compound & space group & system & method & anisotropic Migdal–Eliashberg critical temperature T$_{c}$ (r²SCAN, SOC-corrected where applicable) [K] \\
\hline
Tc5Si3 & P4/mmm & - & anisotropic Eliashberg theory in r²SCAN & 4.4 \\
rhombohedral Ti$_{2}$V$_{3}$C$_{5}$ & R$\bar{3}$m & - & anisotropic Eliashberg theory in r²SCAN & 8.5 \\
tetragonal Ti$_{4}$NbN$_{4}$ & I4/m & spin-orbit: if heavy & anisotropic Eliashberg theory in r²SCAN & 3.2 \\
cubic Y$_{6}$Al$_{2}$C & Fm$\bar{3}$m & spin-orbit: if heavy & anisotropic Eliashberg theory in r²SCAN & 0.6 \\